DFT results

Ga5InP6 (R3) / LDA+SOC / m_e*: 0.14 m0